With r²SCAN+rVV10, we obtain for the (331) Ba₂Pd surface in Fm3̄m a surface formation energy of 0.51 J/m².
Calculations on Zr₂Cu₃P₄ in Pm with DFT (r2SCAN) yield a formation energy from the elements of -0.77 eV per atom.
With B3LYP-D3(BJ), we obtain for (C2H5)3SnN(CH3)2 (T = 350 °C) a transition state energy ETS on the oxide surface of -0.62 eV and a ΔEr on the oxide surface of -0.79 eV.
Calculations on CaAu in Pm-3m with DFT-PBE yield a net magnetization of 0.00 μB per atom.
With r²SCAN+D4, we obtain for GeS in P3̄m1 a calculated Eg (freestanding monolayer) of 2.83 eV.
Calculations on LiPdZrTe4 in P3m1 with r²SCAN+rVV10 yield an atomic volume of 25.7 Å3/atom.
With DFT-PBE, we obtain for BaAuSb in P63/mmc a net magnetization of 0.00 μB per atom.
With hybrid DFT (HSE06), we obtain for K3TiF7 in R-3m a calculated minimum direct band gap of 4.94 eV.
With DFT (r2SCAN), we obtain for Y₂NiIn in Cmcm a largest local moment of 0.36 Bohr magnetons, a saturation magnetization of 0.00 T, a Fermi-level spin polarization magnitude of 0.0 % and an energy change from FM to the most stable non-FM ordering of -4 meV per magnetic atom.
Calculations on Pd3Pt/Ir(111), 50 °C with VASP (RPBE) yield a centre of gravity of the d band of -2.06 eV, a lowest exchange energy Eex with the second layer of 0.57 eV, a M-CO stretch of top-site CO of 485 1/cm, a temperature at which desorption occurs of 374 K and a CO coverage θ of 0.32 ML.
Calculations on AcRu₂C₂ in Fddd with DFT (r2SCAN) yield a net magnetization of 0.00 μB per atom.
Calculations on V₃GeC in Cmcm with DFT (r2SCAN) yield an atomic volume of 11.9 Å3/atom.